Compound & Space group & System & Method & Lowest energy change on exchanging the positions of two dissimilar atoms [eV] \\
\hline
Ca$_3$Al$_3$N$_5$ & P-1, triclinic & - & DFT-r2SCAN & 2.77 \\
AgCd$_2$ & Fm-3m, cubic & - & DFT-r2SCAN & 0.44 \\
FeCo$_5$ & Cmmm, orthorhombic & - & DFT-r2SCAN & 0.08 \\
Cu3Au-type MnPt$_3$ & - & elements: metals & DFT-r2SCAN & 1.21 \\
hafnium pentatelluride (HfTe$_5$) & Cmcm, orthorhombic & elements: metals & DFT-r2SCAN & 2.59 \\
CuBS2 & I-42d & - & DFT-HSE06 & 2.89 \\
YCu6Al6 & Immm & - & DFT-r2SCAN & 0.27 \\
Pd$_{13}$Al$_2$ & P-1, triclinic & elements: metals & DFT-PBEsol & -0.02 \\
Ag$_2$CdSnSeS$_3$ & Pc, monoclinic & elements: metals & DFT-r2SCAN & 0.21 \\
Na2MgSn & P63/mmc & - & DFT-r2SCAN & 0.76 \\
Sc$_2$Al & P6$_3$/mmc, hexagonal & - & DFT-r2SCAN & 1.76 \\
orthorhombic SmCu₂Al & Pnma & elements: metals & DFT-r2SCAN & 0.28 \\